| Compound | Case | Functional | Remark | Result |
|---|---|---|---|---|
| near-interface Si dangling bond with three O neighbours in SiO2/Si(001) (model 2) | 2.6 Å into the amorphous SiO2 from interface 1, total charge 0, reaction: Si-H → bare Si + H on a nearby anion | RPBE + transition-state theory with a kT/h prefactor | one path at one site in one model; the products have a lower arrangement; the same calculation in HSE06 missed its lab check | log10 k_−1 (k_−1 in s⁻¹, reverse step, ZPE-corrected) at 125 °C 4.7; log10 k_−1 (k_−1 in s⁻¹, reverse step, ZPE-corrected) at 400 °C 8.3 |
| gaseous TeCl(SMe) | - | PBE0-D3(BJ) | - | permanent dipole moment 2.53 D; ε_HOMO -6.54 eV; calculated HOMO-LUMO separation 4.24 eV; ZPVE 105.2 kJ/mol; standard entropy S° at 298 K 358 J/(mol K); harmonic wavenumber of the most intense infrared absorption 349 cm-1 |
| amorphous InGaZnO_x (In/Ga/Zn molar ratio 3/1/2) | O atom (bonded to 3 In and 1 Zn; 3.98 Å from the defect) at an O vacancy holding two H (charge +2; as one H on metal and a hydroxyl; the missing O was bonded to 2 In, 1 Ga and 1 Zn; nearest metals In at 2.0 Å, In at 2.2 Å, Ga at 2.2 Å, Zn at 2.9 Å and Ga at 3.4 Å) | r2SCAN | such values missed their lab check; a learned potential made the glass | ¹⁷O C_Q 1.43 MHz; η (EFG) 0.32 |
| bare, unpassivated (001) surface of the C54 polymorph of TiSi2 | N atom (bonded to 2 C and Hf) of intact adsorbed HfCp(NMe2)3, coverage 0.64 per nm² | RPBE ΔSCF on r2SCAN+rVV10 geometries | not checked against measurements; the thin slab distorts; the surface is metastable, as it has a lower form; partly dissociated, with a bond stretched by over 18%; the hole is probably overscreened in this small cell; a charge-transfer final state, so the main line may lie higher | N 1s core-electron binding energy shift (ΔCEBE) from N attached to 2 C and one Hf in gaseous CpHf[N(CH3)2]3, with the surface's pre-adsorption work function φ added -1.16 eV |
| otherwise H-terminated Si(001)-2×1 | band of the Si-C stretch of CH3 bonded to Si (mixed with the wag of SiH2 bonded to C and Ge; one mode per cell) at the reacting site after the step SiH3CH3(g) → SiH2CH3* + H* (at the two atoms of one dimer (bare Ge and bare Ge)), 2.4 nm² cell | r2SCAN+rVV10 | the product may have lower forms | harmonic frequency 710 cm-1; harmonic band position after H → D exchange 632 cm-1 |
| Si dangling bond (backed by two O and one Ge) with added F near the interface of SiO2 on Ge(001) | 1.1 Å into the amorphous SiO2 from interface 2 | HISS | one site in one model; shallow levels aren't counted; a lower structure may be missing | thermodynamically stable charge state across the entire band gap of Ge 0.00 e |
| amorphous Si3N4 with surface densities of 4.3 NH2 and 4.3 NH per nm² | reaction N-H* + SiMe2(NMe2)2 → N-SiMe2(NMe2)* + HNMe2 (SiMe2(NMe2)2 = bis(dimethylamino)dimethylsilane), 1.16 nm² cell | r2SCAN+rVV10 | one patch of a glass that a learned potential made; the slab has a lower form | Bader atomic charge of the H atom taking part in the reaction, at the transition state 0.50 e; Bader atomic charge of the Si atom taking part in the reaction, at the transition state 3.03 e |
| clean Si(001)-(2×1) with one subsurface Sn atom just below the reaction site | reaction SiH3CH3(g) → SiH2CH3* + H* (dissociative adsorption) at the two atoms of one dimer (bare Si and bare Si), 2.36 nm² cell | rev-vdW-DF2//r2SCAN+rVV10 | r2SCAN+rVV10 missed its lab check on barriers | surface reaction barrier from the adsorbed reactant, E_act 0.38 eV; energy of the transition state above the separated reactants -0.17 eV; reverse barrier 1.92 eV; effective energy barrier (largest climb from any state to any later state on the path) 0.38 eV |